{"formula": "AlTe", "sg": "#166", "xc": "LDA", "remark": "doubtful: it includes the strain energy of another functional's geometry", "enthalpy of formation [eV per atom]": -0.32}
{"formula": "AlAs₃BIn", "sg": "#156", "xc": "HSE06", "enthalpy of formation [eV per atom]": -0.07}
{"formula": "ordered Sc₀.₄In₀.₂Al₀.₄N", "sg": "#166", "xc": "PET-MAD-S 1.6 (machine-learned potential)", "enthalpy of formation [eV per atom]": -1.39}
{"formula": "AlAsCaO", "sg": "#186", "xc": "LDA", "remark": "doubtful: it includes the strain energy of another functional's geometry", "enthalpy of formation [eV per atom]": -2.04}
{"formula": "RhPSe", "sg": "P213", "xc": "HSE06", "enthalpy of formation [eV per atom]": -0.87}
{"formula": "CaNi₂PdZn₂", "sg": "#164", "xc": "MACE-MPA-0 (machine-learned potential)", "enthalpy of formation [eV per atom]": -0.27}
{"formula": "Ge₃S₂Se₄Sn₃", "sg": "#164", "xc": "MS-B86bl", "remark": "doubtful: it includes the strain energy of another functional's geometry", "enthalpy of formation [eV per atom]": -0.19}
{"formula": "CNTa₂V₂", "sg": "#164", "xc": "HSE06", "enthalpy of formation [eV per atom]": -0.82}